Calculated properties

Crystal; Symmetry; Case; Method; Result
tetragonal TaAu; No. 123; lattice fixed to that of AuCu; LDA; "mean density of states in a window of roughly ±0.2 eV centred on EF 0.680 states/eV per atom; ⟨vF⟩ 6.153 10⁵ m/s"
hexagonal NbMoW₂S₈; No. 187; -; PBE+D3(BJ); formation energy per atom -1.01 eV per atom
2H-tungsten ditelluride; No. 194; -; rev-vdW-DF2; electron effective mass 0.42 m_e
tetragonal RuHfPb₂O₆; No. 123; -; PBE; mean atomic volume 13.5 Å³ per atom
triclinic HfGeZr₂O₈; No. 1; +1.5% [100] uniaxial strain; PBE; "elastic strain energy 1.535 meV atom⁻¹; applied uniaxial stress (σ > 0 for tension) 2.960 GPa"
tetragonal PtLa₂O₄; No. 139; -; PBE; "volumetric mass density 8.251 g/cc; ⟨dNN⟩ 2.089 Å; unit cell dimension a 3.961 Å; unit-cell parameter c 13.77 Å; mean distance d_avg of the 4 nearest atoms from the Pt site 1.980 Å"
trigonal PdNi₂; No. 164; -; PBE; "volumetric mass density 9.825 g/cc; ⟨dNN⟩ 2.514 Å; unit cell dimension a 2.642 Å; unit-cell parameter c 6.258 Å; mean distance d_avg of the 12 nearest atoms from the Ni site 2.597 Å"
tetragonal bismuth oxychloride; No. 129; -1% [001] uniaxial strain; r²SCAN+D4; "elastic strain energy 0.344 meV atom⁻¹; applied uniaxial stress (σ > 0 for tension) -0.419 GPa"